Calculated properties

a-Ga-Zn-O (cation ratio Ga:Zn = 2:1), H atom (neighbours Ga at 1.67 Å (which has 4 O), Zn at 1.86 Å (4 O); nearest O at 2.43 and 2.50 Å) at an O vacancy holding one H (charge 0; as H on metal; the missing O was bonded to 2 Ga and 2 Zn; nearest metals Ga at 1.8 Å, Ga at 2.0 Å, Zn at 2.1 Å, Zn at 2.7 Å and Zn at 2.8 Å)
functional: HSE06 on r2SCAN geometries
remark: a learned potential made the glass; this form is never the stable one in HSE06
atomic s spin population ρ_s in the PAW sphere: 0.037 electrons

amorphous Ga2O3, H atom (neighbours Ga at 1.58 Å (which has 2 O); nearest O at 2.26 and 2.66 Å) at an O vacancy with one H 2.1 Å away (charge 0; as H on metal; the missing O was bonded to 2 Ga; the metals nearest to the vacant site are Ga at 1.2 Å, Ga at 2.2 Å, Ga at 3.2 Å, Ga at 3.5 Å and Ga at 3.5 Å)
functional: HSE06 on r2SCAN geometries
remark: a learned potential made the glass; this form is never the stable one in HSE06
atomic s spin population ρ_s in the PAW sphere: 0.073 electrons

amorphous 1:1:2 indium-gallium-zinc oxide, In atom (neighbours O at 2.07, 2.08, 2.11 and 2.12 Å; nearest metal Zn at 2.91 Å; 4.34 Å from the defect) at an O vacancy with one H 3.6 Å away (charge 0; as H on metal; the missing O was bonded to 1 In, 1 Ga and 2 Zn; the metals nearest to the vacant site are In at 2.0 Å, In at 2.0 Å, Zn at 2.1 Å, Ga at 2.6 Å and Zn at 3.3 Å)
functional: LAK on r2SCAN geometries
remark: a learned potential made the glass; it may ionize in a larger cell; this form is never the stable one in HSE06
atomic s spin population ρ_s in the PAW sphere: 0.004 electrons
p-projected spin density integrated over the atomic PAW sphere: 0.000 electrons
net spin of d character in the atom's projector augmented-wave sphere: 0.000 electrons

amorphous Ga-Zn oxide (Ga:Zn = 1:5), Ga atom (neighbours O at 1.80, 1.83 and 1.89 Å; H at 1.58 Å; nearest metal Zn at 2.82 Å; 1.58 Å from the defect) at an O vacancy holding one H (charge 0; as H on metal; the missing O was bonded to 2 Ga and 1 Zn; nearest metals Ga at 1.8 Å, Ga at 1.8 Å, Zn at 1.9 Å, Zn at 3.3 Å and Zn at 3.4 Å)
functional: HSE06 on r2SCAN geometries
remark: a learned potential made the glass; it may ionize in a larger cell; this form is never the stable one in HSE06
atomic s spin population ρ_s in the PAW sphere: 0.001 electrons
p-projected spin density integrated over the atomic PAW sphere: 0.007 electrons
net spin of d character in the atom's projector augmented-wave sphere: 0.009 electrons